1. LiScTe₂ (#44): PBEsol total energy with respect to the P3̄m1-ordered phase 39.18 meV per atom